According to LAK with a full core hole on r2SCAN geometries, an O atom (neighbours Ga at 1.90 Å (which has 5 O), Ga at 1.99 Å (4 O), In at 2.13 Å (6 O), In at 2.43 Å (6 O); 2.79 Å from the defect) at an O vacancy (charge +2; the missing O was bonded to 1 In and 2 Ga; nearest metals Ga at 2.3 Å, Ga at 2.4 Å, In at 2.4 Å, Ga at 3.1 Å and Ga at 3.1 Å) in amorphous indium-gallium oxide (2:1 In:Ga) (remark: such values missed their lab check; a learned potential made the glass; the structure isn't a minimum in HSE06; includes a lasting rearrangement of the glass) has a change in oxygen K-edge X-ray absorption onset energy from that of the same atom without the defect of -0.53 eV and a shift of the intensity-weighted mean energy of the O K-edge absorption vs. the same atom with the defect absent of 0.08 eV.